compound; case; method; remark; IR intensity per cell from the dynamic dipole normal to the surface [km/mol]
clean Si(001)-(2×1) surface; band of the wag of BH2 bonded to C and Si (one mode per cell) at the reacting site after the step BH3(g) → BH2* + H* (at the two atoms of one dimer (bare Si and bare C)), 2.4 nm² cell; r2SCAN+rVV10; "not checked against measurements; the product may have lower forms"; 3.2